DFT results

a Ge vacancy near the interface of SiO2 on Si0.5Ge0.5(001) strained to Si, 4.9 Å into the Si0.5Ge0.5 from interface 2, at a site bonded to 2 Ge + 2 Si
functional: r²SCAN
remark: one site in one model; shallow levels aren't counted; a nearby site is lower; a lower state of another sort isn't counted; the defect moves or rebonds away from this site
charge state with minimum formation energy at the Si<sub>0.5</sub>Ge<sub>0.5</sub> VBM: -1 e
thermodynamically stable charge state at E<sub>F</sub> = E<sub>CBM</sub> in Si<sub>0.5</sub>Ge<sub>0.5</sub>: -2 e